DFT results

| Crystal | Functional | Remark | Result |
|---|---|---|---|
| Al₂O₃–crystalline NbTaN₂ interface | r2SCAN with HSE06 band edges | a learned potential made the glass; doubtful | Schottky barrier Φ_p 3.713 eV |
| HfO₂–crystalline VWC₂ interface, interfacial oxygen 4.5 nm⁻² | r2SCAN with HSE06 band edges | a learned potential made the glass; doubtful | Schottky barrier Φ_p 3.951 eV |
| V3Si on amorphous ZrO2 | r2SCAN with HSE06 band edges | a learned potential made the glass; doubtful | Schottky barrier Φ_p 3.936 eV |
| crystalline TiW on amorphous Al2O3 with 2 O/nm² between them | r2SCAN with HSE06 band edges | a learned potential made the glass; doubtful | Schottky barrier Φ_p 4.144 eV |
| HfSiO₄–crystalline Ru₃Ni interface, interfacial oxygen 2 nm⁻² | r2SCAN with HSE06 band edges | a learned potential made the glass; doubtful | Schottky barrier Φ_p 3.522 eV |
| crystalline Ti on amorphous Al2O3 with 4.5 O/nm² between them | r2SCAN with HSE06 band edges | a learned potential made the glass; doubtful | Schottky barrier Φ_p 4.739 eV |
| interface between Ta₀.₆Zr₀.₄O₂.₃ and 4H-SiC | r2SCAN with hybrid band edges | a learned potential made the glass | valence-band offset ΔE_v (hole barrier) 2.037 eV |
| crystalline CuZn on amorphous HfO2 with 7 O/nm² between them | r2SCAN with HSE06 band edges | a learned potential made the glass; doubtful | Schottky barrier Φ_p 3.10 eV |